First-principles data

We ran r2SCAN+rVV10 on one CO2 molecule in borosilicate glass with four B to 15 Si (modelled as Si30B8O72) (remark: not checked against measurements; the glass is a bond-switching model; in some cells a lower site may be missing) and found that its energy of solution at the energetically preferred site (w.r.t. the free gas, negative means bound, median of 5 model cells) is -0.49 eV and its incorporation energy with zero-point correction at the most stable site (from the free gas, negative if exothermic, median over 5 cells) is -0.47 eV. When one triplet O2 molecule in amorphous Ta3N5 is calculated with r2SCAN+rVV10 (remark: not checked against measurements; a learned potential made the glass; the search can miss sites where the gas takes an electron or reacts; for the intact gas, which may also react with the glass; in some cells the gas is partly an ion, which semilocal DFT favours, or some of the gas's spin passes to the glass), the energy of solution at the energetically preferred site (w.r.t. the free gas, negative means bound, median of 5 model cells) is 0.56 eV and the incorporation energy with zero-point correction at the most stable site (from the free gas, negative if exothermic, median over 5 cells) is 0.61 eV. We ran r2SCAN+rVV10 on one H2 molecule in a-La₂Si₂O₇ (remark: not checked against measurements; a learned potential made the glass) and found that its energy of solution at the energetically preferred site (w.r.t. the free gas, negative means bound, median of 5 model cells) is -0.09 eV and its incorporation energy with zero-point correction at the most stable site (from the free gas, negative if exothermic, median over 5 cells) is 0.03 eV. We ran PBE0-D3(BJ) on r2SCAN+rVV10 geometries on one Kr atom in hydrogenated amorphous Si network (H₁₂Si₁₀₈) in which 10% of the atoms are H (remark: not checked against measurements; a learned potential made the glass) and found that its energy of solution at the energetically preferred site (w.r.t. the free gas, negative means bound, median of 5 model cells) is 0.08 eV.